Simulation summary

Task: estimate the RPBE result for Ni substituting for Al at the NiAl(110)/Ta-terminated WC-type TaN(0001) coincidence interface (antisite coverage of 1 per 1.51 nm², lattice matching 13:20 (surface cells), θ = 16.1°, ε(TaN) = 1.5%, -0.6%) (remark: not checked against measurements; an idealized interface, with no sites tried inside the TaN).
Answer: segregation energy at the most stable site, relative to a substitutional site in bulk NiAl (negative = favorable segregation) -0.80 eV

Task: estimate the DD-r2SCAN result for a substitutional oxygen dopant (OGe) in diamond-cubic germanium in Fd-3m (most favourable atomic arrangement for each defect charge).
Answer: lowest eigenvalue of the elastic dipole tensor in charge state -1, with the Fermi level at the VBM (positive for lattice expansion) -12.7 eV, second-largest principal value of the elastic dipole tensor P_ij at q = -1 with the Fermi level at the valence band edge (positive sign for expansion) -5.1 eV and largest principal value of the elastic dipole tensor in charge state -1 with the Fermi level at the VBM (positive for lattice expansion) 3.0 eV

Task: estimate the HISS result for missing O atom near the interface of amorphous HfO2 with amorphous InGaZn4O7 (at a depth of 0.6 Å in amorphous InGaZn4O7 from interface 1, with 1 Ga, 1 Hf and 1 Zn nearest neighbors, E_F = E_VBM of a-InGaZn4O7, relative to molecular O2) (remark: one site in one model; a nearby site is lower; a lower state of another sort isn't counted; includes a wider rearrangement of the stack; not converged with the cell's size; a lower structure may be missing; not checked against measurements).
Answer: formation energy, charge state +2 -2.30 eV

Task: estimate the r²SCAN result for a lithium–hydrogen defect pair (Li_{Ga}–H_{i}) in wurtzite gallium nitride in P6_3mc (charge -1, C3v symmetry, local vibrational mode: the 4th highest of 6, mostly of atoms other than the defect's H and Li, in a phonon gap) (remark: its lab check passed, but had no case like this).
Answer: deuterium isotopic shift Δν in the harmonic approximation (D substituted for the defect H) -7.6 cm-1, ν(H)/ν(D) (harmonic, H → D at the defect) 1.016, isotope shift Δω of the harmonic mode frequency for the ⁶Li defect relative to the ⁷Li defect 3.3 cm-1 and Δω_harm (¹⁴N → ¹⁵N at an N site 1.01 Å from the defect H) -9.0 cm-1

Q: What does scalar-relativistic r2SCAN give for the isolated neutral Rb–Hf diatomic system (sign convention: + for a positive Hf end, state: lowest found)?
A: The dipole moment μ at an interatomic distance of 0.8 Å is -2.65 D, the dipole moment μ at an interatomic distance of 0.9 Å is -1.87 D, the dipole moment μ at an interatomic distance of 1 Å is -1.43 D, the dipole moment μ at an interatomic distance of 1.1 Å is -1.12 D, the dipole moment μ at an interatomic distance of 1.2 Å is -0.50 D and the dipole moment μ at an interatomic distance of 1.3 Å is -0.60 D.

Q: What does HSE06 give for a silicon divacancy (VSi–VSi) in 4H-silicon carbide (h-site Si next to h-site Si, N↑ − N↓ equivalent to 6 μB with defect charge -2 and 5 μB with defect charge -3, not the ground-state form but a metastable one at charge -2) (remark: the same atoms are lower as another defect; the spin is unsure; the pair isn't bound at some charges)?
A: The configuration coordinate displacement ΔQ for the -2/-3 transition is 0.73 amu^½ Å and the largest atomic displacement between the -2 and -3 charge states is 0.07 Å.

Task: estimate the RPBE on r2SCAN+rVV10 geometries result for single Nb atom on freestanding monolayer 1H-WS2 with one W and three adjacent S atoms removed from the upper face (remark: the same calculation in r2SCAN+rVV10 missed its lab check).
Answer: depth of the deepest binding site below the free-atom energy (positive if bound) 8.33 eV, E_TS (through-sheet penetration, free atom = 0) -7.48 eV, ΔE_min (ref. adatom on pristine sheet) -6.73 eV and relative energy of the pass-through transition state (zero: adatom on pristine sheet) -5.88 eV

Q: What does PBE0-D3(BJ)/SMD//B3LYP-D4 give for the reaction in which H3PO4 cleaves the Ta–N bond of TaO(OH)2-NHTaO(OH)2, a model fragment of an oxidised tantalum nitride surface, in an aqueous medium (pathway with the entering group first bound to the metal, at 1 M etchant with 3 more explicit waters) (remark: this method missed its lab check; the change with temperature is unreliable; the metal has fewer neighbors than in many solids, so may react far more easily than its film; the metal may hold too few waters; ωB97M-V's barriers on metals are below measured ones; forms with a further bridge, which can be much lower, were left out)?
A: The log10 of the per-bond transition state theory rate in s⁻¹ at 80 °C in 1 M etchant is 3.9 and the log10 of the per-bond transition state theory rate in s⁻¹ at 160 °C in 1 M etchant is 5.7.

Q: What does rev-vdW-DF2 give for the reaction acac* → CH3CCHC(CH3)O* + O* on Al/Rh-terminated RhAl(110) (acac: acetylacetonate) (remark: not checked against measurements)?
A: The ΔE_rxn (species adsorbed separately) is -0.10 eV.

Q: What does HSE06 give for near-interface Cu_Ga plus H in an a-Al2O3/a-InGaZnO4 stack (1.9 angstroms inside the InGaZnO4 (amorphous) from interface 1) (remark: one site in one model)?
A: The spin-only total magnetic moment of the supercell, charge state +1 is 0.00 μ_B.

Q: What does harmonic transition-state theory on r2SCAN+rVV10//rev-vdW-DF2 give for OH_ads → H_ads + O_ads on the (111) surface of copper (remark: the same calculation in rev-vdW-DF2 missed its lab check on barriers)?
A: The log10 k_fwd (s⁻¹) at 200 °C is -3.5, the log10 k_fwd (s⁻¹) at 300 °C is -0.6, the log10 k_fwd (s⁻¹) at 400 °C is 1.4 and the base-10 logarithm of the per-site reverse rate constant in s⁻¹ at 300 °C and unit coverages is 3.4.

Q: What does LAK + Boltzmann transport with a constant mean free path give for beta-brass (CuZn) in Pm-3m (r2SCAN structure) (remark: the same calculation in r2SCAN missed its lab check)?
A: The effective carrier density derived from the magnitude of the averaged Hall coefficient at 295 K is 13.2 ×10²² cm⁻³ and the Hall mobility μ_H at 295 K per nanometer of mean free path is 0.658 cm2/V·s.

Q: What does LAK on r2SCAN geometries give for an In atom (neighbours O at 2.07, 2.10, 2.14, 2.22 and 2.24 Å; nearest metal Zn at 3.17 Å; 4.54 Å from the defect) at an O vacancy (charge +1; the missing O was bonded to 2 In and 1 Ga; nearest metals Ga at 1.8 Å, In at 2.3 Å, In at 2.6 Å, Zn at 2.7 Å and Ga at 3.1 Å) in low-density amorphous InGaZnO4 (4.75 g/cm³) (remark: not checked against measurements; a learned potential made the glass; the isotropic part lacks core polarization; this form is never the stable one in HSE06)?
A: The ¹¹⁵In Fermi contact hyperfine coupling is 69.1 MHz, the ¹¹⁵In hyperfine coupling tensor principal component (smallest in magnitude) is 67.5 MHz, the principal value of A(¹¹⁵In) with the second-largest magnitude is 68.0 MHz and the largest-magnitude eigenvalue of the In-115 hyperfine matrix is 71.9 MHz.

Task: estimate the HISS result for a Ge vacancy near the interface of pseudomorphic Si0.75Ge0.25 on Si(001) (2.1 Å into the Si0.75Ge0.25 from interface 1, at a site bonded to 4 Si) (remark: one site in one model; one charge is only metastable; a nearby site is lower; a lower state of another sort isn't counted; the same calculation in HSE06 missed its lab check).
Answer: (+2/+1) charge transition level above the VBM of Si0.75Ge0.25 -0.11 eV

Task: estimate the ωB97M-V//ωB97X-D3(BJ) result for gas-phase SiH4 activation by NiCl2 through oxidative addition to yield NiH(SiH3)Cl2 (remark: this method missed its lab check on transition metals' reaction enthalpies; spin-contaminated; a species has a lower, rearranged form; a species is a high-lying singlet, not what would really form).
Answer: molar reaction enthalpy Δ_rH at T = 298 K 179.8 kJ mol⁻¹, ΔG of reaction at 100 °C and 1 bar 220.6 kJ mol⁻¹, ΔG of reaction at 200 °C and 1 bar 231.6 kJ mol⁻¹, ΔG of reaction at 300 °C and 1 bar 242.4 kJ mol⁻¹ and ΔG of reaction at 400 °C and 1 bar 252.9 kJ mol⁻¹

Task: estimate the r²SCAN result for migration of the magnesium interstitial in CuAu-I ordered In0.5Ga0.5As in P-4m2 (an ordered alloy, path: the lowest for long-range travel within one plane, charge +2) (remark: not checked against measurements).
Answer: migration energy ΔE_m 0.87 eV

Task: estimate the LC-ωPBE-D3(BJ)/SMD//B3LYP-D4 result for the aqueous oxidation of the Si-H bond of SiH-H on an edge of a ten-atom cage cut from silicon and capped with H, as on a (100) face (a cluster model of silicon) by peracetic acid (multistep oxidation in 1 M etchant with 3 extra explicit solvent waters) (remark: this method missed its lab check; the change with temperature is unreliable).
Answer: log10 of the per-bond transition state theory rate in s⁻¹ at 80 °C in 1 M etchant -11.7

Q: What does r2SCAN+rVV10 give for polar orthorhombic (Pca21) ZrO2 with Al on 6.25% of the cation sites and compensating vacancies on 1.56% of the O sites ((001) film at +1% biaxial strain, one quasi-random Zr30Al2O63 cell, uniform polarization reversal through the tetragonal structure) (remark: not checked against measurements; the tetragonal structure is distorted; the reversed state isn't stable)?
A: The barrier toward the tetragonal phase is 12.7 meV per formula unit.

Task: estimate the r2SCAN on PBEsol geometries result for randomly distributed Li vacancies in lithium aluminide in Fd-3m (concentration 12% on the lithium sublattice, 6.2 per 100 sites overall).
Answer: rough proportion of the projected density of states (PDOS) at the Fermi energy due to lithium 7 % and rough proportion of the projected density of states (PDOS) at the Fermi energy due to aluminum 93 %

Task: estimate the DD-r2SCAN result for S on O's site in α-Al2O3 in R-3c (net spin 0 μB at charge +2 and 1 μB at charge +1) (remark: one charge is never the lowest (negative U); a lower electronic state was found; such values missed their lab check).
Answer: reorganisation energy λ for q = +2, starting at the q = +1 equilibrium geometry 2.74 eV and reorganisation energy λ for q = +1, starting at the q = +2 equilibrium geometry 3.66 eV

Task: estimate the r2SCAN+rVV10 result for vacancy-compensated Dy-doped Pca2₁ HfO2, Dy on 18.8% of cation sites and vacancies on 4.69% of O sites (relaxed lattice parameters and positions (zero stress), one Hf26Dy6O61 SQS, no configurational averaging) (remark: the polar phase is strongly distorted).
Answer: unit-cell volume per cation site 34.06 Å³ and mean displacement of the anions along the polar axis from the cubic fluorite positions 0.170 Å

Q: What does rev-vdW-DF2 give for an adlayer of atomic Si on Si-terminated IrSi(011) (axes b < a < c) (1.57 nm² cell) (remark: at best metastable in rev-vdW-DF2)?
A: The electron work function at a surface coverage of 15.3 nm⁻² is 4.74 eV, the q_Bader per adsorbate (average, 15.3 nm⁻²) is 0.17 e, the electron work function at a surface coverage of 17.8 nm⁻² is 4.90 eV and the q_Bader per adsorbate (average, 17.8 nm⁻²) is 0.19 e.

Task: estimate the r2SCAN+rVV10 result for the ligand transfer Cl* + H(Me2amd) → Me2amd* + HCl (Me2amd = N,N'-dimethylacetamidinate), which hands Me2amd to a top Cu atom (originally bonded to 3 Cl) on CuCl(110) (1.60 nm² surface cell) (remark: this method missed its lab check on barriers; a higher saddle may lie on the way; the whole slab distorted, so it may not be the real surface).
Answer: reaction barrier with respect to the adsorbed reactant 1.46 eV, apparent activation barrier relative to the separated reactants 0.02 eV and backward barrier from an intermediate 0.51 eV

Q: What does one-shot HSE06 on r2SCAN+rVV10 orbitals and geometries give for a free-standing HfO2 slab (parent phase: tetragonal P42/nmc, orientation: (110), cation layers: 4) (hkl in the 3.6 × 3.6 × 5.2 Å cell setting, O → 2 F substitution at a coverage of 2 per 26 Å² on each surface) (remark: not checked against measurements; the film left that phase as it relaxed, and what it became depends on the search; the bare film was held to its symmetry)?
A: The reaction energy relative to the bare film per O replaced by 2 F, consuming HF and releasing H2O (negative if favorable) is -3.058 eV.

Q: What does DLPNO-CCSD(T)/CBS//B3LYP-D4 plus ωB97M-V/SMD solvation give for the aqueous cleavage of the Si-Si bond of SiH3-SiH3 (a cluster model of silicon) by water (helped by HF) (3 further explicit waters, etchant at 1 mol/L, direct path with no adduct) (remark: this method missed its lab check)?
A: The Δ‡G at 25 °C (greatest increase from the reactants or any preceding local minimum) is 152.8 kJ mol⁻¹ and the log10 of the per-bond transition state theory rate in s⁻¹ at 25 °C in 1 M etchant is -14.0.

Task: estimate the HSE06+rVV10 on r2SCAN+rVV10 geometries result for one Cd atom on suspended single-layer h-BN with a double vacancy (remark: not checked against measurements; leaving the opening costs more).
Answer: barrier to cross the sheet from its landing position 0.03 eV

Task: estimate the r²SCAN result for vacancy-compensated Mg-doped Pca2₁ ZrO2, Mg on 3.12% of cation sites and vacancies on 1.56% of O sites ((111) film, ε_xx = ε_yy = 0%, single SQS cell (Zr31MgO63)) (remark: not checked against measurements).
Answer: calculated band-gap energy (counting any defect levels) 4.1 eV

Task: estimate the r2SCAN+rVV10 result for the reaction [C5H12O2Si]H* + RuO4 → [C5H12O2Si]ORuO2(OH)* at a full inhibitor layer of trimethoxy(propyl)silane (bound by Si(nPr)(OMe)3 + H* → SiC5H13O2* + CH4O; 2.8 per nm²), less one molecule per cell, on amorphous SiO2 film surface with an areal OH density of 4.1/nm² (1.45 nm² supercell) (remark: one patch of a glass that a learned potential made; the slab has a lower form).
Answer: transition-state H–O distance (reacting atoms) 1.17 Å, transition-state C–O distance (reacting atoms) 2.68 Å and transition-state C–H distance (reacting atoms) 1.42 Å

Task: estimate the HSE06 on r2SCAN geometries result for an O atom (bonded to 3 In at 2.09 to 2.12 Å) in a-InGaZnO (In:Ga:Zn = 2:1:2) (defect-free quenched configuration #2) (remark: such values missed their lab check; a learned potential made the glass).
Answer: ¹⁷O quadrupole coupling constant (C_Q) 4.67 MHz

Q: What does RPBE ΔSCF on r2SCAN+rVV10 geometries give for a surface Al atom (bonded to 6 Ni and 4 Al, and to I of the adsorbate; 0.1 Å below the adsorbate-free surface's top heavy atom; one of 4 alike) beside reacted SiI4 (split into Si (on Al and Ni) and 4 × I (on Al and Ni)) on bare NiAl (110) substrate (adsorbed at an areal density of 1.08/nm²) (remark: its lab check passed, but had no case like this; its calibration, in a metal, may not carry over; other products may be lower)?
A: The E_B(Al 2p3/2) (E_F = 0, calibrated to one experimental line) is 72.73 eV.

Task: estimate the r²SCAN result for diffusion of the Al vacancy along the coincidence interface of RhAl(110) with O-terminated α-quartz SiO2(0001) (periodic interface cell with 10:6 surface cells, 0° between the lattices, SiO2 strain 0.9% × -1.1%) (remark: this method missed its lab check; an idealized interface; metastable, as the host can rebuild around the defect).
Answer: energy change on moving the defect from bulk RhAl to the boundary (negative if energetically favourable) 1.16 eV

Q: What does DD-PBE0 on HSE06 geometries give for an indium–oxygen divacancy (VIn–VO) in bixbyite indium oxide in Ia-3 (charge 0, spin 1/2, on the In site with 6 O at a mean 2.19 Å, about C1 symmetry, nucleus: In with 6 O at 2.13 to 2.25 Å, 2.25 Å from the atom with the most spin) (remark: this charge is never the stable one; the sign means little, as η is near 1)?
A: The NQCC of ¹¹⁵In is 174 MHz.